DFT results

At the scalar-relativistic Hartree-Fock level, an isolated neutral Cl–Pb atom pair (collision treated classically, repulsive wall only, lowest state found, as a function of relative translational energy) (remark: not checked against measurements) shows a momentum-transfer cross section (at 100 eV) of 4.76 Å², a momentum-transfer cross section (at 300 eV) of 2.87 Å², a momentum-transfer cross section (at 1000 eV) of 1.53 Å² and a momentum-transfer cross section (at 3000 eV) of 0.780 Å². According to r2SCAN+rVV10, a structurally rearranged OH-functionalized amorphous InGaZnO$_{4}$ surface following OH-to-Br ligand exchange at 6.9 nm⁻² (in-plane supercell area: 1.16 nm2) (remark: a rebuilt layer, which a real surface needn't reach; from a provisional projection; one patch of a glass that a learned potential made) has a mean ICOHP of the intact back bonds to O before the modification (surface In bonded to 3 Br of the added atoms) of -3.41 eV and a mean ICOHP of the intact back bonds to O after the modification (surface In bonded to 3 Br of the added atoms) of -3.50 eV. At the DFT (r2SCAN) level, C at the Ir Σ3 (112)[1$\bar{1}$0] symmetric tilt GB (fcc) (lowest-energy site, one solute atom per 0.72 nm²) shows a shortest C-Ir distance from the solute of 2.03 Å, a Bader charge of the C solute of -0.57 e and a Voronoi volume of the C solute of 9.5 Å³. At the HSE06 on r2SCAN geometries level, an extra Ga atom in amorphous SiBCN with 8% H (mean over cells' lowest sites) (remark: not checked against measurements; the glass is a bond-switching model; the guest binds to a flaw of the glass in some cells) shows a transition level above valence band (+1/0) of 2.04 eV. According to DFT (r2SCAN), a Zn atom (bonded to 4 O; to 5 O without the defect; 2.89 Å from the defect) at an O vacancy (charge 0; the missing O was bonded to 2 In and 1 Zn; nearest metals In at 1.6 Å, In at 2.3 Å, Ga at 2.8 Å, Zn at 2.9 Å and Ga at 3.4 Å) in amorphous oxide with a metal composition of In:Ga:Zn = 3:2:1 (remark: such values missed their lab check; a learned potential made the glass) has a quadrupole coupling C_Q of ⁶⁷Zn of 42.7 MHz and a field-gradient asymmetry η of 0.53. According to hybrid DFT (HSE06), an N dangling bond (backed by three Al) with added H near the interface of Al2O3 on Al0.25Ga0.75N(0001) (1.3 Å inside Al$_{0.25}$Ga$_{0.75}$N from interface 2, Al$_{2}$O$_{3}$/Al$_{0.25}$Ga$_{0.75}$N on the (000$\bar{1}$) N face) (remark: one site in one model; shallow levels aren't counted; a lower structure may be missing) has a stable charge across the gap of Al0.25Ga0.75N of 0.00 e. According to DFT (PBEsol), (0001) cleavage through a layer of substitutional Cu on Co sites in Co [P6$_{3}$/mmc] (Cu areal density 4.78 nm⁻², i.e. 1 per 4 in-plane primitive cells, uncharged cell, interlayer spacing 1.98 Å at the cut) has a largest atomic magnetic moment (at a rigid opening of 0.25 Å) of 1.70 μB, a largest atomic magnetic moment (at a rigid opening of 0.45 Å) of 1.73 μB, a largest atomic magnetic moment (at a rigid opening of 0.53 Å) of 1.73 μB, a largest atomic magnetic moment (at a rigid opening of 0.65 Å) of 1.74 μB, a largest atomic magnetic moment (at a rigid opening of 0.9 Å) of 1.76 μB and a largest atomic magnetic moment (at a rigid opening of 1.4 Å) of 1.76 μB. At the DFT (r2SCAN) level, an O atom (bonded to 2 Ga; to 1 In and 2 Ga without the defect; 2.47 Å from the defect) at an O vacancy (charge 0; the missing O was bonded to 1 In and 2 Ga; nearest metals Ga at 2.0 Å, In at 2.0 Å, Ga at 2.7 Å, Ga at 3.2 Å and In at 3.5 Å) in amorphous InGaO_x (In/Ga = 3/1) (remark: such values missed their lab check; a learned potential made the glass) shows a quadrupole coupling C_Q of ¹⁷O of -4.57 MHz and a field-gradient asymmetry η of 0.53. At the r2SCAN ΔSCF level, a Ga atom (neighbours O at 1.89, 1.91, 2.03 and 2.06 Å; H at 1.52 Å; nearest metal Ga at 2.84 Å; 1.52 Å from the defect) at an O vacancy holding one H (charge -1; as H on metal; the missing O was bonded to 3 Ga; nearest metals Ga at 1.6 Å, Ga at 1.6 Å, Ga at 2.1 Å, Ga at 3.3 Å and Ga at 3.4 Å) in amorphous Ga$_{2}$O$_{3}$ (remark: not checked against measurements; a learned potential made the glass; metals trap two of the electrons, and in HSE06 such forms are almost never as stable as charge +1; without the cell's charged background, about 0.2 eV higher per unit of positive charge) shows a core-level Ga 2p binding-energy shift (relative to its element's mean in the defect-free film) of -0.30 eV. At the HSE06 on r2SCAN geometries level, an O atom (bonded to 4 In; 4.00 Å from the defect) at interstitial H (charge -1; as H on metal; nearest metals In at 1.8 Å, In at 1.9 Å, Zn at 3.1 Å, In at 3.3 Å and Ga at 3.3 Å) in amorphous oxide with a metal composition of In:Ga:Zn = 4:1:1 (remark: such values missed their lab check; a learned potential made the glass; usually not the lowest form at this charge) shows a quadrupole coupling C_Q of ¹⁷O of -2.07 MHz. According to r2SCAN+rVV10, the reaction tBuCOOH → C5H10O2(CH3)* (in which the surface's Si-C bond parts, with what it took from the surface in brackets; tBuCOOH = pivalic acid) on amorphous SiO$_{2}$ with a methylated surface, used as a model of SiOCH, having 2.8 Si-CH$_{3}$ and 1.4 OH per square nanometer (1.45 nm² periodic slab model) (remark: this method missed its lab check on barriers; one patch of a glass that a learned potential made; the slab may have a lower form) has an activation barrier (from the adsorbed state) of 3.23 eV and a transition-state energy (relative to the separated reactants) of 2.32 eV. At the DFT (r2SCAN) level, an O atom (bonded to 4 In; to 3 In without the defect; 2.31 Å from the defect) at an O vacancy (charge +2; the missing O was bonded to 4 In; nearest metals In at 2.1 Å, In at 2.2 Å, In at 2.3 Å, In at 2.3 Å and In at 3.4 Å) in amorphous InZnO_x (In/Zn = 5/1) (remark: not checked against measurements; a learned potential made the glass; includes a lasting rearrangement of the glass; without the cell's charged background, about 0.2 eV higher per unit of positive charge; with the core hole its sign may differ) shows an initial-state O 1s binding-energy shift (relative to its element's mean in the defect-free film) of 0.53 eV and an initial-state O 1s binding-energy shift (relative to the same atom without the defect) of 0.40 eV. According to HISS, V$_\text{O}$–V$_\text{O}$ in ZnO (total magnetic moment 0 μB for q = +2 and 1 μB for q = +1) (remark: one charge is never the lowest (negative U); this method missed its lab check) has a transition level above valence band (+2/+1) of 2.69 eV and a transition level below conduction band (+2/+1) of 0.77 eV. At the r2SCAN-D4//ωB97X-D3(BJ) level, gaseous W(C6H6)⁻ (doublet, anion of: (benzene)tungsten) (remark: a ground state's spin is unsure) shows an electronic energy of the quartet relative to the doublet of 0.13 eV. At the DFT (r2SCAN) level, Li$_\text{Mg}$ in MgO shows a distance from the Li atom to its nearest neighbour, O (charge 0) of 1.95 Å and a displacement of the Li atom from the lattice site (charge 0) of 0.20 Å. At the hybrid DFT (HSE06) level, H$_\text{i}$–Al$_\text{Si}$ in 4H-SiC (4H, Si(k) site, q = -1, S = 1/2, approx. Cs symmetry) (remark: this charge is never the stable one) shows a net spin on all the Al atoms of 0.01 electrons, a net spin on all the C atoms of 0.34 electrons, a net spin on all the H atoms of 0.48 electrons and a net spin on all the Si atoms of 0.17 electrons.